Computed values

HSE06 hybrid DFT predicts that Sr2TeSe2 (I4/mmm, No. 139) (P = 2 GPa) has a calculated band gap of 1.53 eV. r2SCAN+D3(BJ) gives Zr2TaS5Te (Cm, No. 8) a calculated band gap of 0.00 eV. DFT-LDA gives C18H18Br2N2O2 (P-1) (at 2 GPa) a calculated band gap of 2.95 eV. sX-LDA predicts that CuAsO4 (C2/m) has a calculated band gap of 2.26 eV.